Li$_2$AuSn (space group No. 216), +2.4% biaxial strain in the (111) plane | PBEsol+D3(BJ) | near-Fermi-level density of states (DOS, window half-width ≈ 0.2 eV) 0.263 states/eV per atom | ⟨v$_F$⟩ 10.14 10⁵ m/s
Fe$_2$N$_3$ (space group No. 164) | DFT-PBE | near-Fermi-level density of states (DOS, window half-width ≈ 0.2 eV) 0.406 states/eV per atom | spin polarisation near the Fermi level 37.95 % | maximum local spin moment 2.138 Bohr magnetons
Re$_3$Ru$_5$ (space group No. 25) | DFT-r2SCAN | near-Fermi-level density of states (DOS, window half-width ≈ 0.2 eV) 0.707 states/eV per atom
ordered Ga$_{0.75}$Al$_{0.25}$As$_{0.25}$Sb$_{0.75}$ (space group No. 156), -1% biaxial strain in the (10-10) plane | DFT-PBEsol | near-Fermi-level density of states (DOS, window half-width ≈ 0.2 eV) 0.035 states/eV per atom
Si5C4Sn (space group R3m) | DFT (LDA) | near-Fermi-level density of states (DOS, window half-width ≈ 0.2 eV) 0.202 states/eV per atom
Ni$_2$MgGe (space group No. 225) | DFT-PBEsol | near-Fermi-level density of states (DOS, window half-width ≈ 0.2 eV) 0.520 states/eV per atom | ⟨v$_F$⟩ 5.915 10⁵ m/s | arithmetic mean of the Voigt and Reuss shear moduli 44.87 GPa | isotropic Young's modulus in the Voigt–Reuss–Hill (VRH) scheme 121.9 GPa | C$_{11}$ 171.7 GPa | C$_{12}$ 129.8 GPa
AuYH$_4$ (space group No. 65) | optB88-vdW | near-Fermi-level density of states (DOS, window half-width ≈ 0.2 eV) 0.079 states/eV per atom
VSnS$_4$ (space group No. 12) | PBE+D3(BJ) | near-Fermi-level density of states (DOS, window half-width ≈ 0.2 eV) 0.436 states/eV per atom | spin polarisation near the Fermi level 57.83 % | maximum local spin moment 0.774 Bohr magnetons
ordered Ta$_{0.5}$Nb$_{0.5}$N (space group No. 44), -3% biaxial strain in the (100) plane | LAK | near-Fermi-level density of states (DOS, window half-width ≈ 0.2 eV) 0.045 states/eV per atom
Fe$_5$Co$_2$PtNi$_2$ (space group No. 123) | DFT-PBEsol | near-Fermi-level density of states (DOS, window half-width ≈ 0.2 eV) 1.126 states/eV per atom | spin polarisation near the Fermi level -72.65 % | maximum local spin moment 2.788 Bohr magnetons
SnSbCl (space group No. 156) | DFT-PBEsol (remark: doubtful) | near-Fermi-level density of states (DOS, window half-width ≈ 0.2 eV) 0.254 states/eV per atom
VPtTe4 (space group P2/m), -3% biaxial strain in the (001) plane | PBE+D3(BJ) | near-Fermi-level density of states (DOS, window half-width ≈ 0.2 eV) 0.519 states/eV per atom | spin polarisation near the Fermi level 37.41 % | maximum local spin moment 1.597 Bohr magnetons | energy difference ΔE with respect to the unstrained lattice 9.494 meV/atom | average in-plane normal stress (+ tensile, − compressive) -2.161 GPa
SnSi$_2$CGe$_2$ (space group No. 119) | DFT (LDA) (remark: doubtful) | near-Fermi-level density of states (DOS, window half-width ≈ 0.2 eV) 0.324 states/eV per atom
WSiC$_2$ (space group No. 156), -1% biaxial strain in the (0001) plane | DFT-PBE | near-Fermi-level density of states (DOS, window half-width ≈ 0.2 eV) 0.402 states/eV per atom | energy difference ΔE with respect to the unstrained lattice 3.371 meV/atom | average in-plane normal stress (+ tensile, − compressive) -4.729 GPa
CuCd (space group Pm-3m), +1.5% biaxial strain in the (001) plane, other dimensions held | DFT-PBEsol | near-Fermi-level density of states (DOS, window half-width ≈ 0.2 eV) 0.262 states/eV per atom | ⟨v$_F$⟩ 13.92 10⁵ m/s | energy difference ΔE with respect to the unstrained lattice 4.976 meV/atom | average in-plane normal stress (+ tensile, − compressive) 3.246 GPa
TaPtSe$_4$ (space group No. 10), at 3 GPa | DFT (LDA) | near-Fermi-level density of states (DOS, window half-width ≈ 0.2 eV) 0.585 states/eV per atom
HfTi3Si4 (space group Pm) | DFT-PBEsol | near-Fermi-level density of states (DOS, window half-width ≈ 0.2 eV) 0.306 states/eV per atom
W$_3$Re (space group No. 10), -1% biaxial strain in the (001) plane | WC | near-Fermi-level density of states (DOS, window half-width ≈ 0.2 eV) 0.708 states/eV per atom | ⟨v$_F$⟩ 6.245 10⁵ m/s
NiHgF$_3$ (space group No. 221) | DFT-PBE | near-Fermi-level density of states (DOS, window half-width ≈ 0.2 eV) 0.468 states/eV per atom | spin polarisation near the Fermi level 6.70 % | maximum local spin moment 1.781 Bohr magnetons
IrCo$_5$ (space group No. 12), +0.5% uniaxial strain along [100] | DFT-PBEsol | near-Fermi-level density of states (DOS, window half-width ≈ 0.2 eV) 1.370 states/eV per atom | spin polarisation near the Fermi level -37.46 % | maximum local spin moment 1.756 Bohr magnetons | energy difference ΔE with respect to the unstrained lattice 0.270 meV/atom | uniaxial normal stress (compression negative) 1.864 GPa
B2 MgLi | revPBE | near-Fermi-level density of states (DOS, window half-width ≈ 0.2 eV) 0.424 states/eV per atom | ⟨v$_F$⟩ 9.183 10⁵ m/s
NaLaRu$_2$O$_6$ (space group No. 123), on the lattice of NaLaSn2O6 | DFT-r2SCAN | near-Fermi-level density of states (DOS, window half-width ≈ 0.2 eV) 0.237 states/eV per atom | spin polarisation near the Fermi level -73.47 % | maximum local spin moment 1.488 Bohr magnetons
bcc niobium | PBE+SOC | near-Fermi-level density of states (DOS, window half-width ≈ 0.2 eV) 1.472 states/eV per atom | ⟨v$_F$⟩ 5.717 10⁵ m/s
ZrNbC$_2$ (space group No. 59) | DFT-PBEsol | near-Fermi-level density of states (DOS, window half-width ≈ 0.2 eV) 0.317 states/eV per atom
Cr$_3$RuCN$_3$ (space group No. 156) | DFT-PBE | near-Fermi-level density of states (DOS, window half-width ≈ 0.2 eV) 0.698 states/eV per atom
AuMg$_3$ (space group No. 194) | r2SCAN+D4 (remark: doubtful) | near-Fermi-level density of states (DOS, window half-width ≈ 0.2 eV) 0.278 states/eV per atom
fluorite-type PtGa$_2$ | DFT-PBE | near-Fermi-level density of states (DOS, window half-width ≈ 0.2 eV) 0.413 states/eV per atom | ⟨v$_F$⟩ 9.877 10⁵ m/s | arithmetic mean of the Voigt and Reuss shear moduli 22.37 GPa | isotropic Young's modulus in the Voigt–Reuss–Hill (VRH) scheme 62.86 GPa | C$_{11}$ 132.4 GPa | C$_{12}$ 99.57 GPa
Pt5PdGe2Si (space group Amm2), at 9 GPa | r2SCAN+rVV10 | near-Fermi-level density of states (DOS, window half-width ≈ 0.2 eV) 0.201 states/eV per atom
ZrTiNbN$_3$ (space group No. 156), +1.8% shear strain between [11-20] and [0001] | rev-vdW-DF2 | near-Fermi-level density of states (DOS, window half-width ≈ 0.2 eV) 0.396 states/eV per atom
RuPt (space group No. 187), -3% biaxial strain in the (11-20) plane | DFT (LDA) | near-Fermi-level density of states (DOS, window half-width ≈ 0.2 eV) 1.269 states/eV per atom | ⟨v$_F$⟩ 3.743 10⁵ m/s
Sn$_2$Si$_3$CGe$_4$ (space group No. 44), +2% biaxial strain in the (001) plane | SCAN | near-Fermi-level density of states (DOS, window half-width ≈ 0.2 eV) 0.097 states/eV per atom
IrPt$_2$NiSi$_4$ (space group No. 6) | WC | near-Fermi-level density of states (DOS, window half-width ≈ 0.2 eV) 0.246 states/eV per atom